Simulation summary

GGA-PBE predicts that rhombohedral MnSnTi2O6 (R3, No. 146) (remark: doubtful: it includes the strain energy of another functional's geometry) has a formation energy from the elements of -2.22 eV atom⁻¹.
In the lab, WC (P-6m2) shows a formation enthalpy of -41 kJ/mol (298 K). LDA predicts that hexagonal WC (P6_3mc, No. 186) has a formation energy from the elements of 0.45 eV atom⁻¹.
GGA-PBE gives monoclinic AlGa5N6 (Cm, No. 8) (remark: doubtful: it includes the strain energy of another functional's geometry) a formation energy from the elements of -0.60 eV atom⁻¹.
SevenNet-0 (machine-learned potential) predicts that In5AlP6 (Pm) has a formation energy from the elements of -0.28 eV atom⁻¹.
MACE-MPA-0 (machine-learned potential) predicts that trigonal Ge2SiC3 (P3m1, No. 156) (remark: doubtful: it includes the strain energy of another functional's geometry) has a formation energy from the elements of 0.78 eV atom⁻¹.
MS2 predicts that an atomically thin sheet of MoSeTe (remark: doubtful: it includes the strain energy of another functional's geometry) has a formation energy from the elements of -0.39 eV atom⁻¹.
r²SCAN+rVV10 gives Pt3TeSe5 (P31m) (remark: doubtful: it includes the strain energy of another functional's geometry) a formation energy from the elements of -0.43 eV atom⁻¹.
MACE-MPA-0 (machine-learned potential) predicts that orthorhombic PbSnO3 (Amm2, No. 38) has a formation energy from the elements of -1.53 eV atom⁻¹.
MACE-MPA-0 (machine-learned potential) predicts that rhombohedral GaScO3 (R3m, No. 160) has a formation energy from the elements of -2.61 eV atom⁻¹.
GGA-PBE gives tetragonal Ba2HfVO6 (P4/mmm, No. 123) a formation energy from the elements of -2.99 eV atom⁻¹.
As measured, TiO2 (P42/mnm) has a formation enthalpy of -945 kJ/mol (rutile, 298.15 K). LDA predicts that rutile TiO2 has a formation energy from the elements of -3.45 eV atom⁻¹.
r²SCAN gives Sr2PtO2S2 (I4/mmm) (remark: doubtful: it includes the strain energy of another functional's geometry) a formation energy from the elements of -1.71 eV atom⁻¹.